Computed values

r²SCAN predicts that the (1 1 2) surface of Ti2MoCo4Al in P4/mmm, #123 has a surface energy σ of 2.50 J m-2.